Calculated properties

When Li2MnI4 (space group I-42m) is calculated with r²SCAN+U+rVV10, the mean Bader atomic volume of lithium is 4.2 Å^3, the mean Bader atomic volume of manganese is 16.0 Å^3 and the mean Bader atomic volume of iodine is 55.6 Å^3.

We ran r2SCAN on V2Rh9Al (space group P4/mmm, no. 123) and found that its mean Bader atomic volume of vanadium is 9.0 Å^3, its mean Bader atomic volume of rhodium is 15.4 Å^3 and its mean Bader atomic volume of aluminum is 5.9 Å^3.

We ran r2SCAN on FeCo14Ge (space group P4/mmm, no. 123) and found that its mean Bader atomic volume of iron is 10.7 Å^3, its mean Bader atomic volume of cobalt is 10.9 Å^3 and its mean Bader atomic volume of germanium is 13.3 Å^3.

When La6Rh2N (space group P21/c, no. 14) is calculated with r2SCAN, the mean Bader atomic volume of lanthanum is 28.0 Å^3, the mean Bader atomic volume of rhodium is 32.9 Å^3 and the mean Bader atomic volume of nitrogen is 15.1 Å^3.